| compound | system | functional | remark | result |
|---|---|---|---|---|
| metal-insulator-metal stack (amorphous SiO2, TaN(001) electrodes, O excess of 4.0 atoms/nm²) | mean line of the regular Ta atoms inside the electrode in a stack | LAK ΔSCF on r2SCAN geometries | one small model of the interface | difference of the Ta 4f binding energy from that of gaseous TaF5 (the solid's counted from the Fermi level, and the gas's from the vacuum level) -11.73 eV |
| TaN(001)/m-HfO2(001)/TaN(001) stack | Ta atom (bonded to 6 N at 2.17 to 2.38 Å and 1 Ta at 2.82 Å; 4.3 Å into the electrode from the electrode's outer plane) in a stack | PBEsol ΔSCF on r2SCAN geometries | atoms' shifts narrowly missed their lab check; one small model of the interface; the stack has a lower, rebuilt form | difference of the Ta 4f binding energy from that of gaseous TaF5 (the solid's counted from the Fermi level, and the gas's from the vacuum level) -11.45 eV; core-level Ta 4f binding-energy shift (relative to the mean line inside the electrode) 0.06 eV; initial-state part of the Ta 4f shift (relative to the mean line inside the electrode) 0.06 eV; final-state (screening) part of the Ta 4f shift (relative to the mean line inside the electrode) 0.00 eV |